Calculated properties

We ran r2SCAN with HSE06's shift on melt-quenched amorphous GeO2-SiO2-HfO2 (molar ratio 52:30:18) (remark: a learned potential made the glass) and found that its calculated Tauc optical gap is 5.50 eV and its refractive index (633 nm) is 1.618. When amorphous Al59Si41 oxide is calculated with r²SCAN (remark: a learned potential made the glass), the static relative permittivity is 6.33. When melt-quenched amorphous Ge21Te17S62 (at.%) is calculated with r2SCAN+rVV10 (remark: a learned potential made the glass), the density is 3.195 g/cm³, the Young's modulus is 13.8 GPa, the mean number of nearest neighbours is 2.42, the mean bond distance is 2.284 Å and the energy of formation from the elements is -0.147 eV per atom. We ran r2SCAN with HSE06's shift on amorphous In31Zn27Sn26Al16 oxide (remark: a learned potential made the glass) and found that its refractive index (633 nm) is 2.014. When melt-quenched amorphous In2O3–Al2O3–ZnO (58.3 mol% In2O3, 26.9 mol% Al2O3, 14.8 mol% ZnO) is calculated with r²SCAN (remark: a learned potential made the glass), the static relative permittivity is 14.0. When melt-quenched amorphous SiO2-TeO2 (molar ratio 11:89) is calculated with r²SCAN (remark: a learned potential made the glass), the static relative permittivity is 19.2. When melt-quenched amorphous Al0.43Si0.38Zr0.1B0.09O1.35N0.26 is calculated with r2SCAN+rVV10 (remark: a learned potential made the glass), the density is 3.043 g/cm³, the Young's modulus is 116 GPa, the average coordination number of the cations is 4.32, the mean bond distance is 1.778 Å and the energy of formation from the elements is -2.73 eV per atom. We ran r2SCAN+rVV10 on melt-quenched amorphous HfO2-TiO2 (molar ratio 77:23) (remark: a learned potential made the glass) and found that its density is 8.390 g/cm³, its Young's modulus is 147 GPa, its average coordination number of the cations is 6.31, its mean bond distance is 2.077 Å and its energy of formation from the elements is -3.64 eV per atom. When melt-quenched amorphous Ta2O5–SiO2–ZrO2–HfO2 (37 mol% Ta2O5, 32.9 mol% SiO2, 16.4 mol% ZrO2, 13.7 mol% HfO2) is calculated with r²SCAN (remark: a learned potential made the glass), the static relative permittivity is 13.1. We ran r2SCAN+D3 on amorphous Ge37Te63 (remark: a learned potential made the glass) and found that its form. energy is 0.0495 eV per atom. We ran r²SCAN on melt-quenched amorphous ZnO–SnO2–MgO (58 mol% ZnO, 24 mol% SnO2, 18 mol% MgO) (remark: a learned potential made the glass) and found that its static relative permittivity is 13.7. We ran r2SCAN with HSE06's shift on amorphous La50Ba38Nb12 oxide (remark: a learned potential made the glass) and found that its calculated Tauc optical gap is 4.43 eV and its refractive index (633 nm) is 1.987.